With r2SCAN+rVV10, we obtain for tetrakis(dimethylamido)hafnium(IV) on the bare (110) face of molybdenum (coverage 0.89 per nm², intact) a shortest Hf-Mo bond length between adsorbate and surface of 2.95 angstrom, a shortest N-Mo bond length between adsorbate and surface of 2.30 angstrom, a largest Δr(Hf–N) upon adsorption of 0.143 angstrom, a largest Δr(C–N) upon adsorption of 0.026 angstrom and a largest Δr(C–H) upon adsorption of 0.023 angstrom.
With vdW-DF2, we obtain for HfBr4 adsorbed on the clean β-Mo2N(001) surface (coverage 0.69 per nm², intact) (remark: the surface is metastable, as it has a lower form) a shortest Hf-Mo bond length between adsorbate and surface of 3.01 angstrom.